compound, symmetry, system, method, remark, result
HfZrNb2N4, P-6m2, "neutral point defect V_{Hf}, simulation box of 32 atoms", PBEsol, -, density of states within about 0.4 eV of the Fermi energy 0.303 states/eV per atom
Ca2RhPt3Sn4, P-4m2, -, HSE06, -, density of states within about 0.4 eV of the Fermi energy 0.362 states/eV per atom
Sc3CuZn3Si2, P31m, "neutral point defect Sc_{Zn}, simulation box of 27 atoms", r²SCAN, -, density of states within about 0.4 eV of the Fermi energy 0.373 states/eV per atom
Cu14ZnIn, P4/mmm, "neutral Cu vacancy (site 4 of 5), 32-atom cell", PBEsol, -, density of states within about 0.4 eV of the Fermi energy 0.306 states/eV per atom
LaAuSi, P6_3mc, "neutral point defect V_{La}, simulation box of 24 atoms", HLE17, -, density of states within about 0.4 eV of the Fermi energy 0.668 states/eV per atom
RhAl3, P4_2/mnm, "point defect Fe_{Rh}, 1/8 substitution", LDA, -, density of states within about 0.4 eV of the Fermi energy 0.271 states/eV per atom
Ti4Pd, I4/mmm, "W substituting for Ti (next to 1 Pd and 13 Ti), 1 in 20", r²SCAN, -, density of states within about 0.4 eV of the Fermi energy 1.068 states/eV per atom
orthorhombic SrCuO2, -, -, HSE06, "doubtful: the k-points may have missed a band edge, or a crossing of bands", density of states within about 0.4 eV of the Fermi energy 0.101 states/eV per atom
BaRh6Ge4, P-6m2, "neutral point defect B_{i}, simulation box of 33 atoms", r²SCAN, -, density of states within about 0.4 eV of the Fermi energy 0.363 states/eV per atom
Ga5AlN3As3, P31m, "point defect Ge_{As} (next to 1 Al and 3 Ga), 1/9 substitution", N12, -, density of states within about 0.4 eV of the Fermi energy 0.142 states/eV per atom
Sb4Se3, R-3m, "point defect Te_{Se} (site 3 of 3), doped with 5.56% tellurium", MVS, -, density of states within about 0.4 eV of the Fermi energy 0.092 states/eV per atom
RuCoCu2Al6, P3m1, "neutral point defect V_{Al} (site 4 of 6), simulation box of 40 atoms", HSE12s, -, density of states within about 0.4 eV of the Fermi energy 0.308 states/eV per atom
TaFeAs, Pnma, "neutral point defect Ta_{Fe}, simulation box of 24 atoms", HSE06, -, density of states within about 0.4 eV of the Fermi energy 0.327 states/eV per atom
Cs2NaVI6, P-3m1, -, r2SCAN+D3(BJ)-ATM, "doubtful: the run may have ended in a false, metastable or unconverged electronic or spin state", density of states within about 0.4 eV of the Fermi energy 0.391 states/eV per atom; spin polarisation near the Fermi level 86.94 %; largest on-site spin moment 2.128 μB
YbGa2Al2, I4/mmm, "neutral point defect V_{Ga}, simulation box of 25 atoms", HISS, -, density of states within about 0.4 eV of the Fermi energy 0.215 states/eV per atom
Zr6FeAl2, P-62m, "neutral Al vacancy, 27-atom cell", HSE06, -, density of states within about 0.4 eV of the Fermi energy 0.834 states/eV per atom
Re4CrSi3, I4/mcm, -, LDA, -, density of states within about 0.4 eV of the Fermi energy 0.798 states/eV per atom
TaCo2B4, Immm, "neutral O interstitial, 35-atom cell", r²SCAN, -, density of states within about 0.4 eV of the Fermi energy 0.355 states/eV per atom
Ca3Pt3Cu, Cmcm, "point defect Au_{Cu}, 1/6 substitution", PBEsol, -, density of states within about 0.4 eV of the Fermi energy 0.416 states/eV per atom
HfTa2Nb3N6, P-6m2, -, BLYP, -, density of states within about 0.4 eV of the Fermi energy 0.227 states/eV per atom
TaW4S9Te, R3m, -, r2SCAN+rVV10, -, density of states within about 0.4 eV of the Fermi energy 0.155 states/eV per atom
W3Mo3RuIr, R3, -, AM05, -, density of states within about 0.4 eV of the Fermi energy 1.022 states/eV per atom
Ni3CuAl4, Im-3m, "neutral point defect Cu_{Al}, simulation box of 32 atoms", HSE06, -, density of states within about 0.4 eV of the Fermi energy 0.267 states/eV per atom
ZrNi3Ge2Si2, Pm, "neutral point defect Si_{Ge} (6-fold site), simulation box of 32 atoms", v2-sregTM, -, density of states within about 0.4 eV of the Fermi energy 0.421 states/eV per atom